formula, symmetry, case, functional, remark, result, expt.
Hf2Ta3C5, R-3m, -, PBEsol, -, density of states N(E) averaged over approximately EF ± 0.2 eV 0.271 states/eV per atom; modulus of rigidity (Hill average) 221.4 GPa; E_VRH 535.1 GPa; second-order elastic constant C11 588.4 GPa; second-order elastic constant C12 149.4 GPa; second-order elastic constant C13 179.8 GPa, -
ScGe2SbTe5, P3m1, -, GLLB-SC, -, hole effective mass mh* harmonically averaged over directions 0.121 m_e, -
BaLa2ZrO6, P21/c, -1% strain applied along the [010] axis, PBEsol, -, longest O bond length in the first coordination shell 2.547 angstrom; average transverse strain 0.484 %, -
IrCo3Si4, R3, -, GFN1-xTB (tight binding), -, modulus of rigidity (Hill average) 62.48 GPa; E_VRH 167.2 GPa; second-order elastic constant C11 260.6 GPa; second-order elastic constant C12 138.7 GPa; second-order elastic constant C13 129.4 GPa; second-order elastic constant C33 238.0 GPa, -
TiBiFe2O6, R3, external pressure of 1.5 GPa, PBEsol, not the ground state, unit-cell parameter a 5.281 angstrom; c lattice constant 14.10 angstrom; volumetric mass density 6.795 g/cm3; average distance from each atom to its closest neighbor 1.974 angstrom; shortest Fe–neighbor distance in the first coordination shell 1.942 angstrom; longest Fe bond length in the first coordination shell 2.171 angstrom, -
fcc copper, -, -, MEAM (force field), -, bulk modulus B0 142 GPa, bulk modulus 131 GPa
AlGaAsP, Pmm2, (010)-plane biaxial strain: -1.2%, r²SCAN, -, unit-cell parameter a 3.888 angstrom; b lattice parameter 3.963 angstrom; c lattice constant 11.00 angstrom; volumetric mass density 3.968 g/cm3; average distance from each atom to its closest neighbor 2.385 angstrom; shortest As–neighbor distance in the first coordination shell 2.420 angstrom, -
Sn5MgO6, P4mm, (001)-plane biaxial strain: +1.6%, r2SCAN+D3(BJ), -, unit-cell parameter a 3.881 angstrom; c lattice constant 14.01 angstrom; volumetric mass density 5.618 g/cm3; average distance from each atom to its closest neighbor 2.171 angstrom; shortest O–neighbor distance in the first coordination shell 1.981 angstrom; longest O bond length in the first coordination shell 2.261 angstrom, -
WPdSi, Cm, -, PET-OMAD-S (machine-learned potential), without LO-TO splitting, highest phonon wavenumber at q = 0 (without LO–TO splitting) 416 cm^-1, -
Ni7Al2Ga2, P-6m2, fixed Ni7Al2Si2 cell, PBE, -, "average distance from each atom to its closest neighbor 2.354 angstrom; ⟨dNN⟩ (Ga site, 10-fold coordination) 2.502 angstrom", -
LaY5O9, Cm, (001)-plane biaxial strain: +0.8%, HSE06@PBE, -, computed lowest direct band-gap energy E_dir 5.742 eV, -
Fe2CoZn, P4/mmm, on the lattice of Fe2CoAl, PET-OMat-S (machine-learned potential), -, bulk modulus B0 143 GPa, -
TaVS5, Pm, external pressure of 6 GPa, PBEsol, -, density of states N(E) averaged over approximately EF ± 0.2 eV 0.416 states/eV per atom; largest single-site spin moment (m_max) 0.000 μB, -
MoCu, P4/nmm, fixed TiCu cell, PET-OMat-S (machine-learned potential), -, lowest zone-center optical phonon frequency (negative if imaginary) -107.2 cm^-1, -
ordered InSe0.75S0.25, P3m1, (0001)-plane biaxial strain: +1%, LDA, -, strain energy per atom 1.426 meV/atom; direction-averaged in-plane stress σip (positive for tension) 0.813 GPa, -
palladium diselenide, P63/mmc, -, optB88-vdW, -, computed E_gap 0.00 eV, PdSe2 (Pbca): band gap 0.4 eV (thermal gap)